DFT (r2SCAN) predicts that a Zn atom (bonded to 4 O; 3.38 Å from the defect) at interstitial H (charge -1; as a hydroxyl; nearest metals In at 2.5 Å, In at 2.5 Å, In at 2.6 Å, Zn at 2.9 Å and Ga at 3.1 Å) in a-InGaZnO4 (remark: such values missed their lab check; a learned potential made the glass; metals trap two of the electrons, and in HSE06 such forms are almost never as stable as charge +1; includes a lasting rearrangement of the glass) has an electric quadrupole interaction constant C_Q(⁶⁷Zn) of 15.7 MHz and an EFG asymmetry parameter η of 0.76.